Computed values

| crystal | space group | case | theory | remark | result | lab value |
|---|---|---|---|---|---|---|
| pirquitasite (silver zinc tin sulfide) | I$\bar{4}$, No. 82 | under 2 GPa | DFT-HSE06 | - | calculated E$_{g}$ (direct) 1.724 eV | - |
| ZnCdC2N4 | R-3m | 1 + 1 superlattice | DFT-PBEsol | - | static dielectric constant ε$_{0}$ 15.8 | - |
| monoclinic SrNa$_{2}$SiSSe$_{3}$ | Cm, No. 8 | - | DFT-PBEsol | - | formation energy per atom -1.19 eV atom⁻¹ | - |
| rhombohedral CNH$_{6}$F | R3m, No. 160 | - | PBEsol+D3(BJ) | without LO-TO splitting | maximum zone-center phonon frequency (no LO-TO splitting) 3014 cm⁻¹ | - |
| Ba2ZnF6 | P-3m1 | +1.5% uniaxial strain along [0001], other dimensions held | DFT-PBEsol | - | static dielectric constant ε$_{0}$ 17.8 | - |
| tetragonal AuIn$_{3}$Sb$_{2}$Te$_{2}$ | P$\bar{4}$m2, No. 115 | - | DFT-PBEsol | - | atomic volume 33.7 Å³/atom | - |
| wurtzite gallium(III) nitride | - | -1.2% strain applied along the [1$\bar{1}$00] axis | PBEsol on HSE06 bands with spin–orbit coupling | - | direction-averaged μ$_{e}$ at 300 K 1765 cm²/Vs; μ$_{e}$ along the stress axis at 300 K 1766 cm²/Vs; electron mobility μ$_{e}$ at 300 K averaged over directions normal to the stress axis 1765 cm²/Vs; isotropically averaged hole mobility (T = 300 K) 107.0 cm²/Vs; hole mobility along the stress direction at 300 K 206.7 cm²/Vs; mean hole mobility transverse to the applied stress at 300 K 57.05 cm²/Vs | unstrained GaN (wurtzite, P63mc): electron mobility 1250 cm²/(V s) (bulk), hole mobility 30 cm²/(V s) (highest value) |
| rhombohedral BaSrPdGa | R3m, No. 160 | - | DFT-PBEsol | - | atomic volume 34.7 Å³/atom | - |